DFT results

formula & space group & functional & V$_{zz}$(Ti) [×10²¹ V/m²] & quadrupole asymmetry parameter for titanium & absolute value of eQV_zz/h at the titanium nucleus [MHz] & highest ν$_{NQR}$(Ti) [MHz] & V$_{zz}$(Pd) [×10²¹ V/m²] & quadrupole asymmetry parameter for palladium \\
\hline
Ti$_{2}$Pd$_{2}$In & No. 127 & r²SCAN & 3.17 & 0.49 & 18.9 & 3.95 & 5.88 & 0.79 \\